Computed values

* SiH2Cl2/β-Si3N4(0001) (clean surface), coverage 0.67 per nm², intact: r²SCAN+rVV10 (remark: partly dissociated, with a bond stretched by over 18%; the surface is metastable, as it has a lower form; at best metastable, as a reacted form is lower in r2SCAN+rVV10) deformation energy of the surface 1.36 eV, adsorbate strain energy (distortion/interaction analysis) 3.77 eV, ΔE_int of the deformed adsorbate and slab -8.61 eV, adsorption energy contribution from nonlocal vdW correlation -0.40 eV, zero-point vibrational energy difference upon adsorption 0.06 eV, highest adsorbate harmonic frequency 2366 cm^-1
* CCHCHCC(ads) on Ir(211): rev-vdW-DF2 (remark: this method missed its lab check) formation energy referenced to gas-phase CH4 and H2 5.03 eV
* layered hexagonal AlN alloyed with Mg and Ta (16.7% and 8.33% of the cation sublattice, respectively), flat layers imposed, clamped to the wurtzite phase's (0001) plane at -1% biaxial strain, one quasi-random Al36Mg8Ta4N48 cell: r²SCAN (remark: not checked against measurements) unit-cell parameter a 3.152 angstrom, lattice constant c 4.503 angstrom
* gallium monophosphide (GaP) (F-43m), (111) intrinsic stacking fault, under 2% tensile biaxial strain in the plane: PBEsol on r²SCAN geometries (remark: not checked against measurements) planar fault energy 54.5 mJ/m²
* In-Ga-Zn oxide (amorphous, 1:3:2 metal atomic ratio), O atom (bonded to 2 Ga and 1 Zn; 3.25 Å from the defect) at interstitial H (charge -1; as a hydroxyl; nearest metals Ga at 2.4 Å, Ga at 2.5 Å, Zn at 2.6 Å, Zn at 2.7 Å and In at 2.8 Å): r²SCAN (remark: not checked against measurements; a learned potential made the glass; metals trap two of the electrons, and in HSE06 such forms are almost never as stable as charge +1; without the cell's charged background, about 0.2 eV higher per unit of positive charge; with the core hole its sign may differ) initial-state O 1s binding energy relative to the average for oxygen in the defect-free film 0.22 eV, O 1s binding energy shift without final-state effects, relative to the same atom in the absence of the defect 0.05 eV
* α-quartz silicon(IV) oxide, fluorine on the oxygen site paired with the silicon vacancy, charge +1, C1 symmetry, local vibrational mode: the 2nd highest of 2 found about its light atoms, mainly a stretch of Si-F, in a phonon gap: r²SCAN (remark: its lab check passed, but had no case like this; further local modes may be missing) harmonic wavenumber 956 cm^-1, harmonic wavenumber for a supercell of 72 lattice sites with single-k-point sampling 957 cm^-1, harmonic frequency with one ²⁸Si atom 1.57 Å from the defect's F replaced by ³⁰Si 942 cm^-1
* hydroxylated α-Al2O3(0001), with 15.3 bridging OH per nm², reaction O-H* + (O)2HfCl2* → (O)3HfCl* + HCl (later ligand exchange; following O-H* + HfCl4 → O-HfCl3* + HCl and then O-H* + O-HfCl3* → (O)2HfCl2* + HCl; the grafted Hf is bonded to two O and two OH of the surface), 1.37 nm² cell: ωB97M-V//r²SCAN+rVV10 (remark: not checked against measurements) ΔE to the non-interacting products (reaction energy) 1.34 eV, E_rxn to the isolated products, best site sampled 1.28 eV, reaction energy with products still adsorbed 1.08 eV, energy of desorption of the gaseous product 0.27 eV
* SrTiO3 perovskite (1 Mg_Ti + 1 O vacancy per 8 f.u.), lowest arrangement found, stress-free, space group Pm, pseudocubic axes a ≤ b ≤ c: LDA (remark: not checked against measurements; omits the quantum motion that keeps real SrTiO3 non-polar; includes local shifts around the defects) mean polar off-centring of titanium along the a axis 0.021 angstrom, average b-axis polar displacement of titanium atoms 0.019 angstrom, average polar displacement of Ti along c 0.000 angstrom
* pristine NiSi(010) in the Pnma setting with b as the smallest lattice parameter, Al atom (bonded to 3 C, and to 2 Ni of the surface) of intact adsorbed AlMe3, coverage 0.89 per nm²: r²SCAN on r²SCAN+rVV10 geometries (remark: the thin slab distorts; the surface is metastable, as it has a lower form; at best metastable, as a reacted form is lower) ground-state Bader charge of Al 2.18 e, final-state Bader charge of Al, including the core-hole charge 1.67 e, extra electrons in the adsorbate's Bader volumes with the core hole relative to the ground state (overestimate of charge transfer) 1.13
* In-Ga-Zn oxide (amorphous, 2:2:1 metal atomic ratio), O atom (of a hydroxyl; neighbours Zn at 1.99 Å (which has 4 O), In at 2.16 Å (6 O), In at 2.51 Å (6 O); H at 0.971 Å; 0.97 Å from the defect) at interstitial H (charge +1; as a hydroxyl; nearest metals Zn at 2.3 Å, In at 2.5 Å, Zn at 2.6 Å, In at 2.6 Å and In at 2.8 Å), 1 eV broadening, energy scale calibrated to ZnO's measured peak: r²SCAN with a full core hole (remark: not checked against measurements; a learned potential made the glass) absolute height of the 1st of 2 peaks in the oxygen K-edge absorption spectrum 1.50 Mb, σ_abs at O K-edge peak 2 of 2 0.86 Mb
* Ru(0001) (clean surface), tetrakis(dimethylamido)hafnium adsorbed on a full inhibitor layer of trimethylamine (bound by NMe3 → C3H8N* + ½ H2; 3.2 per nm²), 1.57 nm² cell, gas at 10 Pa: transition-state theory on r²SCAN+rVV10 (remark: not checked against measurements; with estimated vibrations) log10 of the equilibrium fractional coverage by the intact molecule at 250 °C, ignoring reactions -8.2
* aqueous-phase scission of the germanium–oxygen bond in GeCl3-OGeH3 (a molecular model for GeO2) by HF, 3 further explicit waters, etchant at 1 mol/L, associative path: B3LYP-D4/C-PCM (remark: this method missed its lab check) free energy rise between the two structures that determine the ωB97M-V barrier (25 °C) 57.0 kJ/mol
* hafnium(IV) oxide (HfO2) (Pca21), yttrium on the hafnium site, net spin 2 μB at charge +1 and 1 μB at charge 0: r²SCAN (remark: the same atoms are lower as another defect; one charge would lose its carrier to a band; such energies were too low in their lab check) classical (Franck-Condon) emission energy for radiative electron capture at charge +1 4.27 eV, vertical optical transition energy for hole ionization at q = +1 0.67 eV
* Mo(110) (clean surface), reaction Mo(CO)6 → Mo(CO)5* + CO* at a full inhibitor layer of 1,3-dimethylimidazol-2-ylidene (bound by IMe → C5H7N2* + ½ H2; 2.6 per nm²), 1.54 nm² cell, gas at 10 Pa: transition-state theory on r²SCAN+rVV10 (remark: not checked against measurements; an unconfirmed saddle; the inhibitors move aside, over an unknown barrier; with estimated vibrations) activation energy of the reaction from the adsorbed state, from the local Arrhenius slope at 250 °C 1.41 eV, log10 of the attempt frequency for reaction from the adsorbed state in s⁻¹ at 250 °C 9.0, log10 k_fwd (k_fwd in s⁻¹, adsorbed reactant) at 250 °C -4.7, log10 of the rate constant of the reverse reaction in s⁻¹ at 250 °C -10.4, log10 of the fraction of impinging molecules that react at 250 °C -16.6
* single Cu adatom on θ-TaN(0001), with a full layer of NH in the places of the next N: rev-vdW-DF2 (remark: the same calculation in r2SCAN+rVV10 missed its lab check on barriers; an idealized termination) lowest-barrier direction's hop activation energy 0.336 eV
* bare CoSi2(111), ending in a Si-Co-Si trilayer, surface Si atom (bonded to 3 Co and 2 Si, and to Cl of the adsorbate; level with the adsorbate-free surface's top heavy atom) beside reacted SiMeCl3 (split into CH3Cl2Si (on Co and Si) and Cl (on Co and Si)), coverage 0.91 per nm²: r²SCAN ΔSCF on r²SCAN+rVV10 geometries (remark: its lab check passed, but had no case like this; other products may be lower) Si 2p3/2 BE (vs. EF, one-point calibration to experiment) 99.58 eV, Si 2p3/2 binding energy shift relative to the substrate peak 0.19 eV, initial-state component of the Si 2p3/2 binding energy shift with respect to the substrate line 0.32 eV, final-state contribution to the Si 2p3/2 core-level shift relative to the substrate peak -0.13 eV